When the point defect V$_{\mathrm{O}}$ in ordered Hf$_{0.5}$Zr$_{0.5}$O$_2$ in Pc, no. 7 (polar orthorhombic phase, Hf and Zr in alternate (001) planes, charge -1, spin 1/2, on the O site with 2 Hf and 2 Zr at a mean 2.19 Å, about C1 symmetry, nucleus: Zr with 6 O at 2.10 to 2.42 Å, with the most spin) is calculated with hybrid DFT (HSE06) (remark: hardly checked against measurements for such a metal; much of the isotropic part may be the PAW potential's error; the isotropic part is numerically unsure by about 3 MHz; the orbital term is left out, and may be large; the isotropic part lacks core polarization), the ⁹¹Zr hyperfine interaction tensor eigenvalue closest to zero is 22.5 MHz, the zirconium-91 principal hyperfine coupling (intermediate in magnitude) is 35.5 MHz and the ⁹¹Zr principal hyperfine coupling constant of largest magnitude is 51.3 MHz.